## BaSi2Zn2 (space group Imm2)
PET-MAD-S 1.6 (machine-learned potential) results
enthalpy of formation: -0.26 eV atom⁻¹

## C4Hf3Ta (space group R-3m)
DFT-PBE results
electronic DOS in a window of about ±0.2 eV centered on the Fermi energy: 0.223 states/eV per atom

## Sc3Ga2N5 (space group R-3m)
DFT-PBEsol results
calculated direct band gap: 0.986 eV

## Zr2Zn (space group I4/mmm)
DFT-PBE results
crystallographic density D_x: 6.678 g/cc
average nearest-neighbor distance: 2.933 Å
lattice parameter along the a axis: 3.288 Å
c-axis length: 11.40 Å
average distance from the Zr site to its 12 nearest neighbors: 3.123 Å
lab value: a = 3.3, c = 11.26 Å (MoSi2 type)

## Ga6TaW (space group C2/m)
WC results
electronic DOS in a window of about ±0.2 eV centered on the Fermi energy: 0.455 states/eV per atom

## ordered CdS0.75Te0.25 (space group P3m1)
Stillinger-Weber (force field) results
VRH shear modulus G: 32.95 GPa
VRH Young's modulus: 82.71 GPa
C11: 101.0 GPa
C12: 35.19 GPa
C13: 31.63 GPa
C33: 107.5 GPa

## LiMgSn (space group F-43m)
PBE+D3(BJ) results
electronic DOS in a window of about ±0.2 eV centered on the Fermi energy: 0.401 states/eV per atom
Fermi-surface average of v_F: 9.228 10⁵ m/s
VRH shear modulus G: 20.95 GPa
VRH Young's modulus: 52.73 GPa
C11: 56.42 GPa
C12: 26.38 GPa

## AlO4Sb (space group P3121)
DFT-PBEsol results
calculated E_g: 2.64 eV

## Ge5Si5Ta2W3 (space group Cm), -3.6% strain along [010], no Poisson relaxation
PET-OMAD-S (machine-learned potential) results
strain-induced change in total energy: 24.70 meV/atom
applied uniaxial stress (σ > 0 for tension): -15.99 GPa

## ordered Ga0.5Al1.5O3 (space group R-3), under biaxial strain of +1% in the (0001) plane
DFT-PBEsol results
lattice parameter along the a axis: 4.896 Å
c-axis length: 13.84 Å
crystallographic density D_x: 4.278 g/cc
average nearest-neighbor distance: 1.876 Å
distance from aluminum to the closest atom in its first coordination shell: 1.854 Å
longest Al–X distance (X = first-shell neighbor): 2.017 Å

## AlIn2N3 (space group Cmcm)
rev-vdW-DF2 results
calculated E_g: 0.56 eV

## Nb4SiV (space group P4/mcc)
MACE-MPA-0 (machine-learned potential) results
VRH shear modulus G: 45.62 GPa
VRH Young's modulus: 124.5 GPa
C11: 184.8 GPa
C12: 121.4 GPa
C13: 141.0 GPa
C33: 206.3 GPa